{"formula": "NaBiV2O6", "sg": "P1", "xc": "PBE+U", "largest spin moment on one atom [μB]": 0.990}
{"formula": "Na₄IrO₄", "sg": "I4/m, no. 87", "case": "-3.6% [110] uniaxial strain", "xc": "PW91", "largest spin moment on one atom [μB]": 1.399}
{"formula": "Na₄V₂O₇", "sg": "C2/m, no. 12", "xc": "r2SCAN", "largest spin moment on one atom [μB]": 0.000}
{"formula": "Ca₂LaRuO₆", "sg": "R3̄, no. 148", "xc": "PBE", "largest spin moment on one atom [μB]": 1.559}